Calculated properties

DFT-PBEsol predicts that the (100) surface of monoclinic GaAlO3 [C2/m] (11.7 Å film) has a surface energy of 0.77 J/m².

PW91 predicts that a (10-10) slab of wurtzite ZnO [No. 186] (slab thickness = 11.2 Å) has a surface energy of 1.07 J/m².